When a gallium atom occupying a tantalum lattice site in tantalum heminitride [P-31m, no. 162] is calculated with DFT-r2SCAN, the Ga Bader charge is 0.21 e, the atomic magnetic moment of gallium is 0 μB, the relaxation volume is 0.0 Å^3, the minimum Ga-N distance is 2.27 Å and the minimum Ga-Ta distance is 2.82 Å.

When the W/o-Hf0.5Zr0.5O2/W stack in short circuit ((001)-oriented Pca2_1 film, (110)-oriented metal) (8 cation planes thick, ordered alloy, bcc W strained to fit the film, abrupt single-domain model, polarization counted from cubic fluorite, with Ti in place of all the outermost cations at its top interface) is calculated with LDA on r2SCAN+rVV10 geometries (remark: not checked against measurements; such voltages were far off in lab checks, mostly with the wrong sign), the built-in potential at zero displacement field (top minus bottom electron barrier) is 0.16 V.

When Zr on Pt's site in free-standing monolayer 1T-PtSe2 is calculated with DFT-HSE06 (remark: a hybrid suits the metal reservoir poorly; a lower bound, as the guest's own compounds aren't counted; not checked against measurements), the Pt-rich formation energy for charge state q = 0, with zirconium supplied from its hcp metal is -2.56 eV and the Se-rich formation energy for charge state q = 0, with zirconium supplied from its hcp metal is -4.11 eV.

When an O atom (bonded to 1 In and 2 Ga; 3.98 Å from the defect) at interstitial H (charge +1; as a hydroxyl; nearest metals In at 2.5 Å, Ga at 2.5 Å, Ga at 2.7 Å, Ga at 3.1 Å and Ga at 3.1 Å) in amorphous In-Ga oxide (In:Ga = 1:1) is calculated with HSE06 on r2SCAN geometries (remark: such values missed their lab check; a learned potential made the glass; includes a lasting rearrangement of the glass), the nuclear quadrupole coupling constant C_Q of ¹⁷O is -6.00 MHz.